{"formula": "α-cristobalite SiO2(101) with 4.9 single silanols per nm²", "case": "band of the bend of OH bonded to Si (mixed with the Si-O stretch of OH bonded to Si; motion of the slab's own bonds; the 3rd highest in wavenumber of 3 such; one mode per cell) at the reacting site before the step Mg-O-H* + HfCl4 → Mg-O-HfCl3* + HCl (earlier: MgCp2 binds at O-H and loses Cp as CpH, then H2O replaces the grafted group's Cp with OH, releasing CpH), 1.6 nm² cell", "xc": "rev-vdW-DF2", "remark": "not checked against measurements; other bonds also changed, which the equation doesn't show", "out-of-plane IR intensity per cell [km/mol]": 2.9}